Simulation summary

Compound	System	Theory	Mean length of the stretching bonds [Å]
Si(100)-(2×1), with one Br on each dimer atom	band of the Si-Br stretch of Br bonded to Si (mixed with the motion of the slab's own bonds; 8 modes per cell), 1.2 nm² cell	PBEsol	2.224